First-principles data

hexagonal In$_{3}$Cu$_{2}$Y$_{3}$(10$\bar{1}$0) surface (space group P$\bar{6}$2m) (film thickness 19.4 Å) was studied in PET-OMat-S (machine-learned potential), where its surface formation energy equals 1.15 J m-2.

The (010) surface of IrNi5 (space group Amm2) (5.1 Å film) was studied in r2SCAN meta-GGA, where its work function Φ equals 4.45 eV.